* bare amorphous HfO2, etch step *Hf + *OH + HBr(g) → *Hf-Br + H2O(g) (HBr turning OH into H2O; once the site has reacted with 1 HBr), 1.19 nm² cell: r2SCAN+rVV10 (remark: one patch of a glass that a learned potential made) ZPE correction to the activation energy from the adsorbed state -0.04 eV, ZPE correction to the transition-state energy (vs. separated reactants) 0.00 eV, zero-point energy change upon adsorption prior to reaction 0.05 eV, change in zero-point energy from the separated reactants to the separated products 0.05 eV
* breakdown of SiF₃CH₃ already adsorbed on molybdenum (110) into CH₃* and SiF₃*: RPBE//rev-vdW-DF2 (remark: the saddle is mainly another motion than the bond's breaking) transition-state energy relative to the gas-phase reactant 1.09 eV
* Ge-substituted polar orthorhombic ZrO₂ (6.25% of cation sites) with plane-by-plane dopant filling of adjacent cation planes normal to the Pca2_1 c axis, stress-free, Zr30Ge2O64 cell, uniform polarization reversal with the polar and spacer layers swapping roles: r2SCAN+rVV10 volume per cation at the transition state 33.86 Å3, theoretical electronic band gap (at the transition state) 4.5 eV
* Pt₂Ga in Pmma, r2SCAN structure, axes b < c < a: HSE06 + Boltzmann transport with a constant relaxation time (remark: the same calculation in r2SCAN missed its lab check on Hall coefficients for a constant mean free path) ordinary Hall coefficient for B ∥ a and ωcτ ≪ 1 at 295 K (RH < 0 for electrons) -30.4 ×10⁻¹⁰ m³/C, weak-field ordinary Hall coefficient at 295 K with the magnetic field along the b axis -33.4 ×10⁻¹⁰ m³/C, low-field ordinary Hall coefficient RH at 295 K for B ∥ c -3.97 ×10⁻¹⁰ m³/C, 295 K ordinary Hall coeff. (low field, avg. over directions, − for electrons, + for holes) -22.6 ×10⁻¹⁰ m³/C
* a-InGaZnO₄ obtained at a quenching rate of 270 K ps⁻¹, In atom (bonded to 6 O; 2.65 Å from the defect) at interstitial H (charge +1; as a hydroxyl; nearest metals Zn at 2.6 Å, In at 2.6 Å, In at 2.7 Å, Ga at 3.4 Å and Ga at 3.4 Å): LAK on r2SCAN geometries (remark: such values missed their lab check, which had only other elements; a learned potential made the glass; the sign means little, as η is near 1) indium-115 quadrupolar coupling C_Q -145 MHz
* a-Si₃N₄ with 4.3 NH₂/nm² and 4.3 NH/nm², reaction [C5H7O2]* + Hf(OiPr)4 → OiPr* + [C5H7O2]Hf(OiPr)3 (Hf(OiPr)4 = tetraisopropoxohafnium) at a full inhibitor layer of acetylacetone (enol) (bound by Hacac + NH2* → C5H7O2* + NH3; 3.4 per nm²), 1.16 nm² cell, gas at 10 Pa: transition-state theory on HSE06-D3(BJ)//r2SCAN+rVV10 (remark: not checked against measurements; crowded by its periodic images; from a constrained structure, not a true saddle; its edge-sharing tetrahedra may be unusually reactive; one patch of a glass that a learned potential made; the slab has a lower form; with estimated vibrations) log10(k/s⁻¹) from the adsorbed state at 250 °C -44.9
* a free-standing (10-10) film of 7 cation layers cut from wurtzite (P63mc) GaN, bare: r2SCAN+rVV10 (remark: not checked against measurements) mean Bader charge of the cations in cation layer 1, counted inward from the surface and averaged over the two faces 1.57 e, mean Bader charge of the cations in cation layer 2, counted inward from the surface and averaged over the two faces 1.61 e, mean Bader charge of the cations in cation layer 3, counted inward from the surface and averaged over the two faces 1.62 e, mean Bader charge of the cations in cation layer 4, counted inward from the surface and averaged over the two faces 1.62 e
* Pb_W point defect in suspended monolayer 2H-WS₂: dielectric-dependent range-separated hybrid r2SCAN (remark: the same atoms are lower as another defect; such values missed their lab check) trap level Et − Ev (+/0) 0.65 eV, trap depth Ec − Et (+/0) 2.28 eV, ε(+1/0) vs. vacuum -5.78 eV, trap level Et − Ev (0/−) 1.56 eV, trap depth Ec − Et (0/−) 1.37 eV, ε(0/-1) vs. vacuum -4.88 eV
* hcp Ru asymmetric 70° GB (10 6̄ 4̄ 1)/(8 6̄ 2̄ 9̄) with interstitial S, site ranked 11 of 76 from the most stable by a learned potential, 0.99 solute atoms per nm²: DFT-r2SCAN (remark: not checked against measurements) energy change on moving the solute from its most stable site in bulk Ru to this site (negative if bound) -2.63 eV
* non-crystalline In–Ga–Zn oxide with [In]:[Ga]:[Zn] = 3:2:1, In atom (bonded to 6 O at 2.08 to 2.46 Å), defect-free, quenched sample 1: LAK on r2SCAN geometries (remark: such values missed their lab check, which had only other elements; a learned potential made the glass) indium-115 quadrupolar coupling C_Q 256 MHz
* rutile TiO₂, Ag atom occupying a Ti lattice site, net spin 0 μB at charge +1 and 1 μB at charge 0: DD-r2SCAN + one-dimensional multiphonon theory with HSE06 coupling (remark: the same atoms are lower as another defect; depends on the cell's size; from an extrapolated curve; other routes probably dominate; such values missed their lab check badly, and real capture can be far faster) direct non-radiative multiphonon capture cross-section for electrons at 300 K, defect initially in charge state +1 5.5e-24 cm²
* In-Ga-O in the amorphous phase (In:Ga at. ratio 1:1), Ga atom (neighbours O at 1.86, 1.87 and 1.87 Å; nearest metal Ga at 2.80 Å; 1.91 Å from the defect) with the most spin in its sphere at an O vacancy (charge +1; the missing O was bonded to 1 In and 2 Ga; nearest metals Ga at 1.9 Å, Ga at 2.0 Å, In at 2.5 Å, In at 2.9 Å and Ga at 3.2 Å): HSE06 on r2SCAN geometries (remark: not checked against measurements; a learned potential made the glass; it may ionize in a larger cell; this method's Ga and In couplings were 30 to 70% too small in two measured radicals; the isotropic part lacks core polarization; this form is never the stable one in HSE06) ⁶⁹Ga isotropic hyperfine coupling constant 1367 MHz, ⁶⁹Ga principal hyperfine coupling (smallest in magnitude) 1305 MHz, ⁶⁹Ga hyperfine coupling Ayy (intermediate-magnitude principal value) 1312 MHz, principal value of A(⁶⁹Ga) with the largest magnitude 1484 MHz